DFT results

BaSrZrTiO6 [F-43m] by rigid-ion Morse (force field) (remark: doubtful: the cell and its end members may not have kept one structure) → energy of mixing from BaSrTi2O6 and BaSrZr2O6 in the Fm-3m structure -7.575 meV/atom